DFT results

Compound, Space group, Case, Theory, Remark, Result
orthorhombic WNbV2O8, No. 47, -, GGA-PBE, -, density of states within about 0.4 eV of the Fermi level 0.488 states/eV per atom; spin polarisation near the Fermi level 57.75 %; largest spin moment on one atom 1.746 μB
LiIrGa2, I4/mmm, "Pd substituting for Ir, under +1.5% of biaxial strain in the (001) plane, 12.5% Pd", rSCAN, -, density of states within about 0.4 eV of the Fermi level 0.356 states/eV per atom
orthorhombic Ta4C3N, No. 42, -, GGA-PBEsol, -, density of states within about 0.4 eV of the Fermi level 0.633 states/eV per atom; energy of mixing from TaC and TaN in the P-6m2 structure -20.45 meV/atom
InSn, I-4m2, -, GGA-PBE, -, density of states within about 0.4 eV of the Fermi level 0.595 states/eV per atom; highest zone-centre vibration of the computed cell 123.4 cm⁻¹
orthorhombic Nb2MoSi6, No. 21, "neutral Si vacancy (V(Si)) (next to 3 Mo, 2 Nb and 9 Si), cell size N_atoms = 36", r²SCAN, -, density of states within about 0.4 eV of the Fermi level 0.331 states/eV per atom
trigonal Si6CGe5, No. 156, "neutral Ge on the Si site (Ge(Si)) (site 2 of 6), cell size N_atoms = 36", optB86b-vdW, -, density of states within about 0.4 eV of the Fermi level 0.086 states/eV per atom
HfTaNbC3, I4mm, "Mo substituting for Nb, 1 in 5", r²SCAN, -, density of states within about 0.4 eV of the Fermi level 0.291 states/eV per atom
monoclinic ordered NbWS0.5Se3.5, No. 6, "Se-site Sb (Sb(Se)) (site 7 of 7), 14.3% Sb-doped", GGA-PBEsol, -, density of states within about 0.4 eV of the Fermi level 0.366 states/eV per atom
rhombohedral HfTa3C4, No. 166, "neutral Hf on the Ta site (Hf(Ta)), 32-atom supercell at +3% (111) epitaxial strain", GGA-PBE, -, density of states within about 0.4 eV of the Fermi level 0.309 states/eV per atom
orthorhombic YCu4Al8, No. 71, "neutral Cu vacancy (V(Cu)), cell size N_atoms = 26", GGA-PBEsol, -, density of states within about 0.4 eV of the Fermi level 0.277 states/eV per atom
orthorhombic TiGeSi, No. 43, "Ti-site Zr (Zr(Ti)), 8.33% Zr-doped", r2SCAN+D3(BJ), -, density of states within about 0.4 eV of the Fermi level 0.331 states/eV per atom
orthorhombic Ru2Rh3CoAl6, No. 47, -, LDA, -, density of states within about 0.4 eV of the Fermi level 0.339 states/eV per atom
trigonal TiSnS2Se2, No. 156, -, WC, -, density of states within about 0.4 eV of the Fermi level 0.179 states/eV per atom
hexagonal Ni6PSn2, No. 189, -, GGA-PBEsol, -, density of states within about 0.4 eV of the Fermi level 0.293 states/eV per atom
L10 PtPd, -, "Pt-site Pb (Pb(Pt)), doped with 12.5% lead and biaxially strained by -0.5% in the (001) plane", GGA-PBEsol, doubtful, density of states within about 0.4 eV of the Fermi level 1.264 states/eV per atom
tetragonal HfC, No. 139, "C-site P (P(C)), doped with 25% phosphorus and biaxially strained by +1% in the (001) plane", GGA-PBE, -, density of states within about 0.4 eV of the Fermi level 0.202 states/eV per atom